Calculated properties

DFT-HSE06 gives a neutral vacancy on the F sublattice (VF) (site 1 of 3) in BaMo2F8 (barium molybdenum fluoride) (No. 71) (supercell of 33 atoms) (remark: not the ground state) an avg. 1NN radial relaxation around the defect (+ outward, − inward) of -0.150 Å and a maximum host-atom displacement Δr_max of 0.165 Å.

DFT-r2SCAN gives neutral Hf on the S site (HfS) (next to 3 Hf and 3 Sc) in Sc3HfC2S2 (No. 156) (supercell of 32 atoms) an avg. 1NN radial relaxation around the defect (+ outward, − inward) of 0.109 Å and a maximum host-atom displacement Δr_max of 0.147 Å.

DFT-r2SCAN gives a neutral vacancy on the Cd sublattice (VCd) (site 1 of 4) in CdZnSSe (No. 6) (supercell of 32 atoms) an avg. 1NN radial relaxation around the defect (+ outward, − inward) of -0.163 Å and a maximum host-atom displacement Δr_max of 0.216 Å.

DFT-r2SCAN predicts that a neutral vacancy on the Nb sublattice (VNb) in Ti-Nb-Ru compound TiNbRu2 (No. 123) (supercell of 32 atoms) has an avg. 1NN radial relaxation around the defect (+ outward, − inward) of -0.045 Å and a maximum host-atom displacement Δr_max of 0.110 Å.

DFT-r2SCAN predicts that neutral Au on the In site (AuIn) in Sc-Au-In compound Sc2Au3In (No. 164) (supercell of 36 atoms) has an avg. 1NN radial relaxation around the defect (+ outward, − inward) of -0.015 Å and a maximum host-atom displacement Δr_max of 0.158 Å.

DFT-r2SCAN gives a neutral vacancy on the Au sublattice (VAu) in Nb-Ru-Au compound Nb2Ru2Au (No. 127) (supercell of 30 atoms) an avg. 1NN radial relaxation around the defect (+ outward, − inward) of -0.004 Å and a maximum host-atom displacement Δr_max of 0.174 Å.

DFT-r2SCAN gives neutral Al on the Sc site (AlSc) in Sc3AlO (scandium aluminum oxide) (No. 221) (supercell of 40 atoms) an avg. 1NN radial relaxation around the defect (+ outward, − inward) of 0.011 Å and a maximum host-atom displacement Δr_max of 0.084 Å.

DFT-PBEsol predicts that a neutral Mn vacancy (site 1 of 3) in Mn5Al (Cmmm) (36-atom cell) has an avg. 1NN radial relaxation around the defect (+ outward, − inward) of -0.014 Å and a maximum host-atom displacement Δr_max of 0.044 Å.